First-principles data

InGaZnO4 (amorphous), In atom (bonded to 6 O; 3.05 Å from the defect) at interstitial H (charge +1; as a hydroxyl; nearest metals Zn at 2.4 Å, Ga at 2.5 Å, In at 2.8 Å, In at 2.9 Å and Zn at 2.9 Å) | LAK on r2SCAN geometries (remark: such values missed their lab check, which had only other elements; a learned potential made the glass; includes a lasting rearrangement of the glass; the sign means little, as η is near 1) | quadrupole coupling C_Q of ¹¹⁵In: -134 MHz